DFT results

- LaPdAg (Pnma): r2SCAN meta-GGA V_zz at the La nucleus -4.49 ×10²¹ V/m², electric field gradient asymmetry η at the lanthanum nucleus 0.61, La quadrupolar coupling magnitude 22.3 MHz, highest nuclear quadrupole resonance frequency of lanthanum 4.60 MHz, V_zz at the Pd nucleus -11.5 ×10²¹ V/m², electric field gradient asymmetry η at the palladium nucleus 0.83
- CrAsSe (P2_13): r2SCAN meta-GGA T_C 463 K, T_ord (mean field) 591 K, asymptotic Curie temperature 591 K, energy span of the magnon dispersion 143 meV, spin-wave exchange stiffness D 325 meV Å², exchange stiffness A 6.8 pJ/m
- NiNp3O10 (nickel neptunium oxide) (P-1): r2SCAN+U enthalpy of formation -2.64 eV atom⁻¹
- NaUF5 (sodium uranium fluoride) (P2_1/c): r2SCAN+U saturation magnetization 0.17 T
- Ni6Ge2B (P-62m): r2SCAN meta-GGA bulk modulus 209 GPa
- Hf6CO (P-31c): r2SCAN meta-GGA mean Bader charge on hafnium atoms 0.65 e, mean Bader charge on carbon atoms -2.39 e, mean Bader charge on oxygen atoms -1.53 e
- Ba2Cu2P2Te2O13 (C2/c): r2SCAN+U enthalpy of formation -2.14 eV atom⁻¹
- intermetallic La2CuIn8 (P4/mmm): r2SCAN meta-GGA width of the hyperbolic region 0.00 eV, mean ε2 over 800–2500 nm (interband only, no Drude term) 49
- GdScGe2O7 (C2): r2SCAN shifted to the HSE06 gap threshold energy for direct absorption of 1 per micrometer 5.93 eV, calculated energy difference ΔE (absorption onset minus band gap) 0.15 eV, threshold energy for direct absorption of 10 per micrometer 6.59 eV, direct absorption coefficient at 589 nm 0.00 per μm, ideal solar cell efficiency for a 0.5 μm thick absorber with direct absorption only 0.0 %
- intermetallic Mg3HfPt4 (Pmma): r2SCAN meta-GGA (remark: metallic, and in good metals electrons carry most of the heat) Pugh ratio (K/G) 2.41, longitudinal acoustic velocity 4.24 km/s, shear-wave speed c_s 2.19 km/s, average elastic wave velocity v_m 2.45 km/s, θ_Debye 288 K, κ_L,min 0.75 W/m·K
- Ba5CmO6 (C2/m): r2SCAN meta-GGA cell volume per atom 20.0 A^3/atom
- TiVCP (P-3m1): r2SCAN meta-GGA ρ × λ (worst axis) 24.5 ×10⁻¹⁶ Ω m²